| compound | system | functional | remark | initial-state chemical shift of the O 1s binding energy from its mean in the defect-free film [eV] | O 1s binding energy shift in the initial-state approximation, relative to the same atom without the defect [eV] |
|---|---|---|---|---|---|
| amorphous phase of InGaZnO4 (270 K/ps quench) | O atom (bonded to 2 In and 1 Ga; 2.52 Å from the defect) at an O vacancy holding two H (charge 0; as two H on metals; the missing O was bonded to 2 In and 2 Ga; nearest metals Ga at 1.8 Å, In at 2.1 Å, Ga at 2.4 Å, In at 2.5 Å and In at 3.6 Å) | r2SCAN | not checked against measurements; a learned potential made the glass; with the core hole its sign may differ | 0.11 | -0.37 |